{"compound": "SmPt2Ge", "space_group": "Pnma", "system": "(100) surface", "method": "DFT-LDA", "E_surf [J/m²]": 1.52}
{"compound": "NiPtSi", "space_group": "P-62m, No. 189", "method": "DFT (r2SCAN)", "G-modulus [GPa]": 68, "modulus of elasticity [GPa]": 187}
{"compound": "ordered ZnIn₀.₅Al₀.₅AsS", "space_group": "P2₁, No. 4", "method": "DFT (r2SCAN)", "E_form [eV atom⁻¹]": -0.70}
{"compound": "Zr₆ReZn₅", "space_group": "Cmmm, No. 65", "method": "DFT (r2SCAN)", "compression modulus [GPa]": 125}
{"compound": "Y₃ZnPO₃F₂", "space_group": "P4/nmm, No. 129", "method": "DFT (r2SCAN)", "calculated band gap Eg [eV]": 1.90}
{"compound": "Sc₂HfO₅", "space_group": "C2/c, No. 15", "method": "DFT (r2SCAN)", "density [g/cm3]": 5.86, "ΔE vs. competing phases [meV/atom]": 50, "cohesion energy [eV atom⁻¹]": 7.36}
{"compound": "Cd₂HfO₄", "space_group": "Pbam, No. 55", "method": "hybrid DFT (HSE06)", "E_form [eV atom⁻¹]": -2.12}
{"compound": "Ca2NiSi3", "space_group": "Pmmn", "method": "DFT (r2SCAN)", "volume per atom [Å3/atom]": 19.0}
{"compound": "chalcopyrite ZnGeP2", "space_group": "I-42d", "method": "DD-RSH-CAM with spin-orbit coupling", "calculated Eg^dir − Eg (DD-RSH-CAM) [eV]": 0.12}
{"compound": "TaRh2", "space_group": "Pnma", "method": "DFT (r2SCAN)", "volume per atom [Å3/atom]": 15.1}
{"compound": "Ca2Y2O5", "space_group": "P63mc", "method": "hybrid DFT (HSE06)", "calculated band gap Eg [eV]": 5.37}
{"compound": "Ni2Cu7Be8Pb", "space_group": "P4/nmm", "method": "DFT (PBEsol)", "volume per atom [Å3/atom]": 10.7}
{"compound": "Mg₃Ga₂Se₆", "space_group": "C2, No. 5", "method": "the study of doping limits (r2SCAN, against HSE06's band edges)", "Fermi-level limit for hole doping, measured upward from the top of the valence band [eV]": 1.01, "CBM energy minus n-type Fermi-level pinning energy [eV]": 0.75, "lower of the two doping limits, each measured into the gap from its band edge [eV]": 0.75}
{"compound": "ordered In₀.₅Ga₁.₅O₃", "space_group": "Cm, No. 8", "method": "hybrid DFT (HSE06)", "E_form [eV atom⁻¹]": -1.79}
{"compound": "Ge₂TeI₂", "space_group": "R-3m, No. 166", "method": "hybrid DFT (HSE06)", "calculated band gap Eg [eV]": 1.67}
{"compound": "Ta₃Nb₂V₂S₂", "space_group": "I4/mmm, No. 139", "method": "DFT (r2SCAN)", "E_form [eV atom⁻¹]": -0.45}
{"compound": "TiAl3-type TaPt₃", "method": "DFT (r2SCAN)", "⟨γ⟩_Wulff [J/m²]": 2.16, "equilibrium morphology flatness": 1.14, "elongation of the Wulff shape": 1, "sphericity of the equilibrium crystal shape": 0.92, "ΔEf (5 nm particle) [eV atom⁻¹]": -0.484}
{"compound": "Ir₂ZnAl₂(01-11) surface", "space_group": "P-3m1, No. 164", "method": "DFT (r2SCAN)", "remark": "on (01−11), next to Ir", "r2SCAN E_act for surface dissociation of CH₄ (gas-phase initial state) [eV]": 0.86, "r2SCAN saddle-point energy for CH₄ dissociation [eV]": 0.86, "r2SCAN final-state (FS) energy of CH₄ split into neighbouring adsorbates [eV]": 0.43}
{"compound": "HfSi2N4", "space_group": "R-3m", "method": "DFT (r2SCAN)", "volume per atom [Å3/atom]": 11.2}
{"compound": "NdBCSe", "space_group": "Cmce, No. 64", "method": "r2SCAN+rVV10", "remark": "4f moments left out", "net spin moment [μB/atom]": 0.00}
{"compound": "Te4S5", "space_group": "C2", "method": "HSE06 with spin-orbit coupling", "HSE06 direct–fundamental gap difference including SOC [eV]": 0.35, "spin–orbit lowering of the HSE06 gap Eg [eV]": 0.18}
{"compound": "YGe", "space_group": "I4₁/amd, No. 141", "method": "DFT (r2SCAN)", "density [g/cm3]": 5.87, "ΔE vs. competing phases [meV/atom]": 29, "cohesion energy [eV atom⁻¹]": 4.95, "total DOS at the Fermi energy [per eV per atom]": 0.65}
{"compound": "Sn₈W₈O₃₃", "space_group": "P1, No. 1", "method": "r2SCAN+U", "remark": "the crystal is unstable", "reaction energy for O₂ evolution [eV per molecule]": 4.15}
{"compound": "Ag₂IF", "space_group": "Cmce, No. 64", "method": "DD-RSH-CAM with spin-orbit coupling", "calculated Eg^dir − Eg (DD-RSH-CAM) [eV]": 0.47}
{"compound": "NaAlGeTe4", "space_group": "I-4", "method": "r2SCAN+rVV10", "G-modulus [GPa]": 8, "modulus of elasticity [GPa]": 22}
{"compound": "ordered ZnIn₀.₅Ga₀.₅AlSnN₄", "space_group": "Pc, No. 7", "method": "DD-RSH-CAM with spin-orbit coupling", "calculated band gap Eg [eV]": 2.71}
{"compound": "Hf3SnO8", "space_group": "Cmmm", "method": "DFT (r2SCAN)", "density [g/cm3]": 8.69, "ΔE vs. competing phases [meV/atom]": 49, "cohesion energy [eV atom⁻¹]": 7.04}
{"compound": "La₂ZrTe₄Se", "space_group": "Pnma, No. 62", "method": "hybrid DFT (HSE06)", "calculated band gap Eg [eV]": 1.21}
{"compound": "β-zirconium diantimonide", "method": "DFT (r2SCAN)", "density [g/cm3]": 7.62, "ΔE vs. competing phases [meV/atom]": 8, "total DOS at the Fermi energy [per eV per atom]": 0.18}
{"compound": "Pd₈Ge(301) surface", "space_group": "I4/mmm, No. 139", "method": "DFT (r2SCAN)", "E_surf [J/m²]": 1.38}
{"compound": "NaSn₂Sb₂", "space_group": "R-3m, No. 166", "method": "r2SCAN+rVV10", "volume per atom [Å3/atom]": 31.8}
{"compound": "Y₂C₂Te(010) surface", "space_group": "Pnma, No. 62", "method": "r2SCAN+rVV10", "E_surf [J/m²]": 1.06}